| Compound | Case | Functional | Remark | Relative energy with respect to the ferroelectric Pca2_1 film [meV per formula unit] |
|---|---|---|---|---|
| monoclinic P21/c HfO₂ with 6.25% cation-site Gd doping and 1.56% of O sites vacant for charge compensation | clamped to the polar phase's (111) plane at +2% biaxial strain, in its own lowest orientation, one quasi-random Hf30Gd2O63 cell | r²SCAN+rVV10 | not checked against measurements | 2.9 |
| antipolar orthorhombic (Pbca) Hf0.5Zr0.5O2 with Sn on 6.25% of the cation sites | clamped to the polar phase's (111) plane at 0% biaxial strain, in its own lowest orientation, one quasi-random Hf15Zr15Sn2O64 cell | DFT-LDA | not checked against measurements | -14.3 |
| antipolar orthorhombic (Pbca) HfO2 with La on 6.25% of the cation sites and compensating vacancies on 1.56% of the O sites | clamped to the polar phase's (001) plane at +1% biaxial strain, in its own lowest orientation, one quasi-random Hf30La2O63 cell | GGA-PBEsol | not checked against measurements | -12.1 |
| tetragonal polymorph of Hf₀.₅Zr₀.₅O₂ (P42/nmc) | clamped to the polar phase's (101) plane at -3% biaxial strain, in its own lowest orientation, one quasi-random Hf16Zr16O64 cell | HSE06 on r²SCAN+rVV10 geometries | the same calculation in r2SCAN+rVV10 missed its lab check | 41.5 |